First-principles data

AlB3N2P2 (R3m, no. 160) was studied in LAK, where its hole mass (harmonic mean over directions) equals 0.384 m_e. barium indium tantalate (Ba2InTaO6) (P4/mmm, no. 123) was studied in r2SCAN+rVV10, where its energy of formation equals -2.98 eV per atom.